Simulation summary

With DFT (PBEsol), we obtain for hexagonal MnBi (P63/mmc, #194) (nonmagnetic calculation) (remark: doubtful: it includes the strain energy of another functional's geometry) an energy relative to the FM-initialized state of 444.9 meV per Mn atom.